Simulation summary

We ran DFT-LDA on InSb2O4Br in P4/mmm and found that its strong-absorption onset (α = 10 μm⁻¹) is 2.811 eV, its power reflection coefficient at 589 nm is 24.39 %, its n(589 nm) is 2.949, its extinction coefficient at 589 nm is 0.080, its n(193 nm) is 1.304 and its extinction coefficient at 193 nm is 1.648.

We ran GGA-PBEsol on Sr2AlNbO6 in Fm-3m and found that its strong-absorption onset (α = 10 μm⁻¹) is 3.805 eV, its power reflection coefficient at 589 nm is 16.47 %, its n(589 nm) is 2.366, its extinction coefficient at 589 nm is 0.000, its n(193 nm) is 1.950 and its extinction coefficient at 193 nm is 0.275.

When Ge6SiO8 in F-43m is calculated with r²SCAN, the strong-absorption onset (α = 10 μm⁻¹) is 3.689 eV, the power reflection coefficient at 589 nm is 14.26 %, the n(589 nm) is 2.214, the extinction coefficient at 589 nm is 0.000, the n(193 nm) is 2.104 and the extinction coefficient at 193 nm is 1.172.

We ran HSE on Ga2AgNaO4 in R-3m (2/2 SL) and found that its strong-absorption onset (α = 10 μm⁻¹) is 4.222 eV, its power reflection coefficient at 589 nm is 13.49 %, its n(589 nm) is 2.161, its extinction coefficient at 589 nm is 0.000, its n(193 nm) is 1.873 and its extinction coefficient at 193 nm is 1.369.

We ran HSE on Cu2BiYO4 in P-6m2 (2/2 SL) and found that its strong-absorption onset (α = 10 μm⁻¹) is 3.535 eV, its power reflection coefficient at 589 nm is 13.99 %, its n(589 nm) is 2.195, its extinction coefficient at 589 nm is 0.000, its n(193 nm) is 2.018 and its extinction coefficient at 193 nm is 1.092.

We ran r²SCAN+rVV10 on CsNaMgSe2 in I-4m2 and found that its strong-absorption onset (α = 10 μm⁻¹) is 3.987 eV, its power reflection coefficient at 589 nm is 13.78 %, its n(589 nm) is 2.180, its extinction coefficient at 589 nm is 0.000, its n(193 nm) is 1.843 and its extinction coefficient at 193 nm is 1.422.

We ran r²SCAN+rVV10 on AgNaF2 in P6_3/mmc and found that its strong-absorption onset (α = 10 μm⁻¹) is 4.662 eV, its power reflection coefficient at 589 nm is 6.455 %, its n(589 nm) is 1.681, its extinction coefficient at 589 nm is 0.000, its n(193 nm) is 1.668 and its extinction coefficient at 193 nm is 0.530.

When Mg2LiNS in P4/mmm is calculated with HSE, the strong-absorption onset (α = 10 μm⁻¹) is 4.079 eV, the power reflection coefficient at 589 nm is 16.52 %, the n(589 nm) is 2.370, the extinction coefficient at 589 nm is 0.000, the n(193 nm) is 2.823 and the extinction coefficient at 193 nm is 1.592.

We ran LAK on CsRbO in F-43m and found that its strong-absorption onset (α = 10 μm⁻¹) is 2.666 eV, its power reflection coefficient at 589 nm is 15.43 %, its n(589 nm) is 2.294, its extinction coefficient at 589 nm is 0.003, its n(193 nm) is 1.655 and its extinction coefficient at 193 nm is 0.988.

When Sr2MgSe3 in Immm is calculated with HSE, the strong-absorption onset (α = 10 μm⁻¹) is 4.117 eV, the power reflection coefficient at 589 nm is 16.52 %, the n(589 nm) is 2.370, the extinction coefficient at 589 nm is 0.000, the n(193 nm) is 2.522 and the extinction coefficient at 193 nm is 1.276.

When NaRb2AsCl6 in Fm-3m is calculated with r²SCAN, the strong-absorption onset (α = 10 μm⁻¹) is 3.682 eV, the power reflection coefficient at 589 nm is 10.99 %, the n(589 nm) is 1.992, the extinction coefficient at 589 nm is 0.000, the n(193 nm) is 1.563 and the extinction coefficient at 193 nm is 1.083.

We ran r²SCAN+D3(BJ) on HgBaF4 in P4/mmm and found that its strong-absorption onset (α = 10 μm⁻¹) is 4.371 eV, its power reflection coefficient at 589 nm is 6.690 %, its n(589 nm) is 1.698, its extinction coefficient at 589 nm is 0.000, its n(193 nm) is 1.741 and its extinction coefficient at 193 nm is 0.438.

We ran evGW0@r²SCAN on HgNa2Te2 in I4/mmm and found that its strong-absorption onset (α = 10 μm⁻¹) is 4.246 eV, its power reflection coefficient at 589 nm is 14.10 %, its n(589 nm) is 2.203, its extinction coefficient at 589 nm is 0.000, its n(193 nm) is 1.849 and its extinction coefficient at 193 nm is 1.301.

We ran DFT-LDA on MgSn2S2Se in I4/mmm and found that its strong-absorption onset (α = 10 μm⁻¹) is 1.454 eV, its power reflection coefficient at 589 nm is 47.35 %, its n(589 nm) is 4.521, its extinction coefficient at 589 nm is 1.965, its n(193 nm) is 1.488 and its extinction coefficient at 193 nm is 1.841.

We ran mBJ on SrLiP in P6_3/mmc and found that its strong-absorption onset (α = 10 μm⁻¹) is 2.765 eV, its power reflection coefficient at 589 nm is 25.46 %, its n(589 nm) is 3.037, its extinction coefficient at 589 nm is 0.035, its n(193 nm) is 1.566 and its extinction coefficient at 193 nm is 2.032.

When BiNbO4 (bismuth niobate) in C2 (in the BiVO4 lattice) is calculated with vdW-DF2, the strong-absorption onset (α = 10 μm⁻¹) is 4.412 eV, the power reflection coefficient at 589 nm is 15.52 %, the n(589 nm) is 2.300, the extinction coefficient at 589 nm is 0.000, the n(193 nm) is 2.373 and the extinction coefficient at 193 nm is 1.291.